optB86b-vdW on r2SCAN geometries predicts that Pt diffusion via vacancies in cubic Mo3Si (Pm-3n) (on the Mo sublattice, in a pair with one Mo vacancy) (remark: not checked against measurements) has a solute–vacancy binding enthalpy at 0 K (positive when the pair is bound) of 1.27 eV.
optB86b-vdW on r2SCAN geometries predicts that Os migration by the vacancy mechanism in NiSi2 (Fm-3m) (on Ni's site, paired with a vacancy of Ni) (remark: not checked against measurements) has a solute–vacancy binding enthalpy at 0 K (positive when the pair is bound) of 0.02 eV.
RPBE on r2SCAN geometries predicts that W diffusion via vacancies in hexagonal V2AlC (P63/mmc) (on the Al sublattice, in a pair with one Al vacancy) (remark: not checked against measurements) has a solute–vacancy binding enthalpy at 0 K (positive when the pair is bound) of -0.03 eV.
RPBE on r2SCAN geometries predicts that Y diffusion via vacancies in hexagonal MoP (P-6m2) (on the Mo sublattice, in a pair with one Mo vacancy) (remark: not checked against measurements; a structure wasn't relaxed in its final electronic state) has a solute–vacancy binding enthalpy at 0 K (positive when the pair is bound) of 0.24 eV.
PBEsol on r2SCAN geometries predicts that In diffusion via vacancies in orthorhombic MoN (Pnma) (Mo-site substitution plus Mo vacancy, b < c < a cell convention) (remark: not checked against measurements; the perfect host can distort, which makes this less sure; a structure wasn't relaxed in its final electronic state) has a solute–vacancy binding enthalpy at 0 K (positive when the pair is bound) of 0.85 eV.
optB86b-vdW on r2SCAN geometries gives Ir diffusion via vacancies in tetragonal TiAl3 (I4/mmm) (begun from Ir on an Al site and an Al vacancy, lowest pair configuration with Ir relocated to an Ti site) (remark: not checked against measurements; the host rearranges differently round the pair and the lone vacancy) a solute–vacancy binding enthalpy at 0 K (positive when the pair is bound) of 0.41 eV.
RPBE on r2SCAN geometries predicts that Ga diffusion via vacancies in cubic RuTi (Pm-3m) (on the Ru sublattice, in a pair with one Ru vacancy) (remark: not checked against measurements) has a solute–vacancy binding enthalpy at 0 K (positive when the pair is bound) of 0.04 eV.
optB86b-vdW on r2SCAN geometries gives Ta diffusion via vacancies in cubic HfC (Fm-3m) (on the Hf sublattice, in a pair with one Hf vacancy) (remark: not checked against measurements) a solute–vacancy binding enthalpy at 0 K (positive when the pair is bound) of 0.18 eV.
r2SCAN predicts that Cu diffusion via vacancies in orthorhombic ZrSi2 (Cmcm) (replacing Si, paired with a vacancy on the Si sublattice, axis lengths c < a < b) (remark: not checked against measurements) has a solute–vacancy binding enthalpy at 0 K (positive when the pair is bound) of -0.37 eV.
optB86b-vdW on r2SCAN geometries predicts that Li diffusion via vacancies in cubic ZrC (Fm-3m) (on the Zr sublattice, in a pair with one Zr vacancy) (remark: not checked against measurements) has a solute–vacancy binding enthalpy at 0 K (positive when the pair is bound) of 2.92 eV.
optB86b-vdW on r2SCAN geometries gives In migration by the vacancy mechanism in TiSi (Pnma) (on Si's site, paired with a vacancy of Si, axes b < c < a) (remark: not checked against measurements) a solute–vacancy binding enthalpy at 0 K (positive when the pair is bound) of 0.27 eV.
r2SCAN gives Re diffusion via vacancies in hexagonal Pd2Si (P-62m) (on the Pd sublattice, in a pair with one Pd vacancy) (remark: not checked against measurements) a solute–vacancy binding enthalpy at 0 K (positive when the pair is bound) of 0.21 eV.
r2SCAN gives Ga migration by the vacancy mechanism in W2C (P-31m) (on W's site, paired with a vacancy of W) (remark: not checked against measurements) a solute–vacancy binding enthalpy at 0 K (positive when the pair is bound) of 0.82 eV.
optB86b-vdW on r2SCAN geometries gives Ni diffusion via vacancies in hexagonal NbN (P-6m2) (on the N sublattice, in a pair with one N vacancy) (remark: not checked against measurements) a solute–vacancy binding enthalpy at 0 K (positive when the pair is bound) of 0.74 eV.
optB86b-vdW on r2SCAN geometries predicts that Zn migration by the vacancy mechanism in Ni2Si (Pnma) (on Ni's site, paired with a vacancy of Ni, axes b < a < c) (remark: not checked against measurements) has a solute–vacancy binding enthalpy at 0 K (positive when the pair is bound) of 0.17 eV.
RPBE on r2SCAN geometries gives Ca migration by the vacancy mechanism in OsAl (Pm-3m) (on Os's site, paired with a vacancy of Os) (remark: not checked against measurements) a solute–vacancy binding enthalpy at 0 K (positive when the pair is bound) of 0.40 eV.
RPBE on r2SCAN geometries predicts that Hf diffusion via vacancies in cubic NiAl (Pm-3m) (begun from Hf on an Ni site and an Ni vacancy, lowest pair configuration with Hf relocated to an Al site) (remark: not checked against measurements; the host rearranges differently round the pair and the lone vacancy) has a solute–vacancy binding enthalpy at 0 K (positive when the pair is bound) of 0.31 eV.
RPBE on r2SCAN geometries predicts that Cd diffusion via vacancies in hexagonal VN (P-6m2) (on the N sublattice, in a pair with one N vacancy) (remark: not checked against measurements; a structure wasn't relaxed in its final electronic state; the host rearranges differently round the pair and the lone vacancy) has a solute–vacancy binding enthalpy at 0 K (positive when the pair is bound) of 1.04 eV.
optB86b-vdW on r2SCAN geometries predicts that K diffusion via vacancies in hexagonal NbB2 (P6/mmm) (on the Nb sublattice, in a pair with one Nb vacancy) (remark: not checked against measurements) has a solute–vacancy binding enthalpy at 0 K (positive when the pair is bound) of 0.01 eV.
PBEsol on r2SCAN geometries gives Os migration by the vacancy mechanism in RhAl (Pm-3m) (starting from Os on Al's site and a vacancy of Al, whose lowest pair has Os moved to Rh's site) (remark: not checked against measurements; the host rearranges differently round the pair and the lone vacancy) a solute–vacancy binding enthalpy at 0 K (positive when the pair is bound) of 0.65 eV.
r2SCAN gives Mn diffusion via vacancies in cubic RuSi (Pm-3m) (on the Ru sublattice, in a pair with one Ru vacancy) (remark: not checked against measurements) a solute–vacancy binding enthalpy at 0 K (positive when the pair is bound) of -0.10 eV.
PBEsol on r2SCAN geometries gives Ca diffusion via vacancies in cubic CoSi2 (Fm-3m) (on the Si sublattice, in a pair with one Si vacancy) (remark: not checked against measurements; the host rearranges differently round the pair and the lone vacancy) a solute–vacancy binding enthalpy at 0 K (positive when the pair is bound) of 3.25 eV.
PBEsol on r2SCAN geometries predicts that Zr migration by the vacancy mechanism in Mo2C (Pbcn) (on Mo's site, paired with a vacancy of Mo, axes a < c < b) (remark: not checked against measurements) has a solute–vacancy binding enthalpy at 0 K (positive when the pair is bound) of 0.05 eV.
r2SCAN gives Ga diffusion via vacancies in tetragonal MoSi2 (I4/mmm) (on the Si sublattice, in a pair with one Si vacancy) (remark: not checked against measurements; may not be converged with the cell's size) a solute–vacancy binding enthalpy at 0 K (positive when the pair is bound) of -0.18 eV.
optB86b-vdW on r2SCAN geometries predicts that Ta diffusion via vacancies in trigonal Ni2Al3 (P-3m1) (on the Ni sublattice, in a pair with one Ni vacancy) (remark: not checked against measurements; may not be converged with the cell's size) has a solute–vacancy binding enthalpy at 0 K (positive when the pair is bound) of 1.32 eV.
PBEsol on r2SCAN geometries gives Ru diffusion via vacancies in orthorhombic IrSi (Pnma) (substitutional on the Ir site, paired with an Ir vacancy, b < a < c setting) (remark: not checked against measurements) a solute–vacancy binding enthalpy at 0 K (positive when the pair is bound) of 0.04 eV.
RPBE on r2SCAN geometries gives Bi diffusion via vacancies in cubic ZrN (Fm-3m) (on the Zr sublattice, in a pair with one Zr vacancy) (remark: not checked against measurements) a solute–vacancy binding enthalpy at 0 K (positive when the pair is bound) of 0.30 eV.
RPBE on r2SCAN geometries gives Fe migration by the vacancy mechanism in IrO2 (P42/mnm) (on Ir's site, paired with a vacancy of Ir) (remark: not checked against measurements) a solute–vacancy binding enthalpy at 0 K (positive when the pair is bound) of 0.00 eV.
r2SCAN predicts that Mo migration by the vacancy mechanism in Ni3Si (Pm-3m) (on Ni's site, paired with a vacancy of Ni) (remark: not checked against measurements) has a solute–vacancy binding enthalpy at 0 K (positive when the pair is bound) of 0.32 eV.
optB86b-vdW on r2SCAN geometries predicts that Sn diffusion via vacancies in tetragonal Ti2CN (I41/amd) (ordered alloy, substitutional on the Ti site, paired with a Ti vacancy) (remark: not checked against measurements) has a solute–vacancy binding enthalpy at 0 K (positive when the pair is bound) of 0.30 eV.
RPBE on r2SCAN geometries gives Sc migration by the vacancy mechanism in TiSi2 (Fddd) (on Ti's site, paired with a vacancy of Ti, axes a < b < c) (remark: not checked against measurements) a solute–vacancy binding enthalpy at 0 K (positive when the pair is bound) of 0.10 eV.
optB86b-vdW on r2SCAN geometries predicts that Ni migration by the vacancy mechanism in NbSi2 (P6222) (on Nb's site, paired with a vacancy of Nb) (remark: not checked against measurements) has a solute–vacancy binding enthalpy at 0 K (positive when the pair is bound) of 0.16 eV.